Simulation summary

crystal & symmetry & system & theory & remark & result \\
\hline
BaV$_{2}$TeO$_{8}$ & P2$_{1}$/c & H$_{\mathrm{i}}$ defect & r²SCAN with HSE06 band edges & - & unpaired electron count at charge +1 0.00; unpaired electron count at charge 0 1; unpaired electron count at charge -1 0.00 \\
BaZn$_{3}$V$_{2}$O$_{8}$(OH)$_{2}$ & R$\bar{3}$m & F$_{\mathrm{O}}$ defect, Wyckoff position 18h (0.16, 0.84, 0.56) & r²SCAN with HSE06 band edges & further charges may be stable; By its imaginary polar vibration the perfect crystal would distort at 0 K, and these numbers are for the undistorted form & unpaired electron count at charge +1 0.00; unpaired electron count at charge 0 1 \\
ZnSe & - & Zn$_{\mathrm{Se}}$ defect & r²SCAN with HSE06 band edges & - & unpaired electron count at charge +2 0.00; unpaired electron count at charge +1 1; unpaired electron count at charge 0 0.00; unpaired electron count at charge -1 1 \\
Al2BiSb & I-42d & Bi on Al's site & r²SCAN+rVV10 with HSE06 band edges & further charges may be stable & unpaired electron count at charge +1 1; unpaired electron count at charge 0 0.00 \\
ZrO$_{2}$ & P4$_{2}$/nmc & Co$_{\mathrm{Zr}}$ defect & r²SCAN with HSE06 band edges & further charges may be stable & unpaired electron count at charge +3 2; unpaired electron count at charge 0 5; unpaired electron count at charge -1 4; unpaired electron count at charge -2 3; unpaired electron count at charge -3 2 \\
Ca$_{3}$WO$_{6}$ & P2$_{1}$/c & Vac$_{\mathrm{W}}$ defect & r²SCAN with HSE06 band edges & - & unpaired electron count at charge +4 2; unpaired electron count at charge +3 1; unpaired electron count at charge +2 0.00; unpaired electron count at charge 0 0.00; unpaired electron count at charge -1 1; unpaired electron count at charge -2 0.00 \\
Al4SiO8 & C2/m & Si vacancy & r²SCAN with HSE06 band edges & further charges may be stable & unpaired electron count at charge +1 1; unpaired electron count at charge 0 2; unpaired electron count at charge -1 3; unpaired electron count at charge -2 2; unpaired electron count at charge -3 1; unpaired electron count at charge -4 0.00 \\
hexagonal perovskite Ba$_{5}$Ta$_{4}$O$_{15}$ & - & Vac$_{\mathrm{Ba}}$ defect, 1a (0, 0, 0) & r²SCAN with HSE06 band edges & - & unpaired electron count at charge -1 1; unpaired electron count at charge -2 0.00 \\
C$_{2}$H$_{10}$N$_{2}$O$_{6}$P$_{2}$Zn$_{2}$ & P2$_{1}$/c & Vac$_{\mathrm{P}}$ defect & r²SCAN+rVV10 with HSE06 band edges & - & unpaired electron count at charge +2 1; unpaired electron count at charge +1 0.00; unpaired electron count at charge 0 1; unpaired electron count at charge -1 0.00; unpaired electron count at charge -2 1; unpaired electron count at charge -3 0.00 \\
half-Heusler TaRuSb & - & Vac$_{\mathrm{Ta}}$ defect & r²SCAN with HSE06 band edges & - & unpaired electron count at charge +1 0.00; unpaired electron count at charge 0 1; unpaired electron count at charge -1 2; unpaired electron count at charge -2 3; unpaired electron count at charge -3 2 \\
La2SiO5 & P21/c & Cl on O's site, site 4e at 0.11 0.13 0.95 & r²SCAN with HSE06 band edges & - & unpaired electron count at charge +1 0.00; unpaired electron count at charge 0 1 \\
sulvanite-type Cu$_{3}$NbTe$_{4}$ & - & W$_{\mathrm{Nb}}$ defect & r²SCAN+rVV10 with HSE06 band edges & further charges may be stable & unpaired electron count at charge +1 0.00; unpaired electron count at charge 0 1 \\